ordered Hf₀.₅Ti₀.₅O₂ (Pmn2₁, #31), under an applied pressure of 6 GPa by DFT-PBE => hole effective mass (harmonic mean over directions) 2.031 m_e
YScAlN₃ (Imm2, #44) by DFT-PBEsol => hole effective mass (harmonic mean over directions) 0.413 m_e
ordered Cd₀.₇₅Zn₀.₂₅Se (P3m1, #156), shear strain of +3% between the [11-20] and [1-100] directions by DFT-PBE => hole effective mass (harmonic mean over directions) 0.179 m_e, strain energy per atom 1.212 meV atom⁻¹, σ_shear 0.457 GPa
ordered Hf₀.₇₅Ti₀.₂₅O₂ (P-43m, #215) by DFT-PBE (remark: doubtful) => hole effective mass (harmonic mean over directions) 2.401 m_e
barium aluminum tantalate (Fm-3m, #225) by LAK (remark: doubtful) => hole effective mass (harmonic mean over directions) 1.248 m_e
sinoite (disilicon dinitride oxide), uniaxial strain ε = -1% along [001] by MS2 => hole effective mass (harmonic mean over directions) 2.398 m_e
WMo3S8 (Imm2) by GFN1-xTB (tight binding) (remark: doubtful: it relaxed to a cell whose proportions differ from the given one's by over 8%) => hole effective mass (harmonic mean over directions) 0.943 m_e, polycrystalline shear modulus in the Voigt-Reuss-Hill approximation 27.93 GPa, VRH Young's modulus 71.81 GPa, Poisson's ratio (Hill) 0.286
InGaScAlO₆ (Cm, #8), (001) in-plane biaxial strain of +2.4% by DFT (r2SCAN) => hole effective mass (harmonic mean over directions) 2.703 m_e
CaPbSn₂O₆ (Pmm2, #25), lattice fixed to that of CaPbZr₂O₆ by mBJ => hole effective mass (harmonic mean over directions) 2.721 m_e
ordered Hf₀.₇₅Zr₀.₂₅O₂ (P-42m, #111), uniaxial strain ε = +0.5% along [001] by DFT-PBE (remark: doubtful) => hole effective mass (harmonic mean over directions) 1.287 m_e
ZnCdSeTe (Pmm2, #25), uniaxial strain ε = +2% along [010] by PBE+D4 => hole effective mass (harmonic mean over directions) 0.158 m_e, strain energy per atom 1.779 meV atom⁻¹, uniaxial stress σ (positive in tension) 0.994 GPa
K₃PBr₆ (Fm-3m, #225) by vdW-DF-cx => hole effective mass (harmonic mean over directions) 1.277 m_e
NaLiTa₂O₆ (Cmmm, #65) by DFT (r2SCAN) (remark: doubtful) => hole effective mass (harmonic mean over directions) 1.670 m_e
MoSeTe (P-6m2, #187) by GLLB-SC => hole effective mass (harmonic mean over directions) 0.865 m_e
ordered GaAs₀.₅P₀.₅ (Cm, #8), uniaxial strain ε = -2% along [001] by DFT-PBEsol => hole effective mass (harmonic mean over directions) 0.203 m_e, strain energy per atom 4.573 meV atom⁻¹, uniaxial stress σ (positive in tension) -3.331 GPa
BiIn2GaO6 (R3) by DFT-PBE => hole effective mass (harmonic mean over directions) 2.149 m_e, polycrystalline shear modulus in the Voigt-Reuss-Hill approximation 50.41 GPa, VRH Young's modulus 134.1 GPa, single-crystal elastic constant C11 234.0 GPa, single-crystal elastic constant C12 127.4 GPa
Na3NbO8 (I-42m) by DFT (r2SCAN) (remark: doubtful) => hole effective mass (harmonic mean over directions) 5.919 m_e
ordered In₀.₄Ga₀.₆P (R3m, #160) by DFT (LDA) => hole effective mass (harmonic mean over directions) 0.192 m_e
In3GaP4 (Amm2), +0.75% biaxial strain in the (001) plane by DFT-PBEsol => hole effective mass (harmonic mean over directions) 0.141 m_e, strain energy per atom 0.779 meV atom⁻¹, mean in-plane stress σ_∥ (positive = tensile) 0.715 GPa
In₂GeHfO₇ (Cm, #8) by DFT-PBEsol (remark: doubtful) => hole effective mass (harmonic mean over directions) 3.734 m_e
cubic BTO (Pm-3m, #221), shear strain of +2.25% between the [001] and [110] directions by GLLB-SC (remark: doubtful) => hole effective mass (harmonic mean over directions) 0.759 m_e
MgCdZn2S4 (P3m1) by DFT-PBEsol => hole effective mass (harmonic mean over directions) 0.511 m_e
SnHfSi2O8 (Imm2), +1.6% biaxial strain in the (001) plane by DFT-PBEsol => hole effective mass (harmonic mean over directions) 1.673 m_e, strain energy per atom 5.101 meV atom⁻¹, mean in-plane stress σ_∥ (positive = tensile) 5.293 GPa
GeSi₁₁ (Pmm2, #25), uniaxial strain ε = +3% along [010] by DFT (r2SCAN) => hole effective mass (harmonic mean over directions) 0.202 m_e, strain energy per atom 9.314 meV atom⁻¹, uniaxial stress σ (positive in tension) 4.798 GPa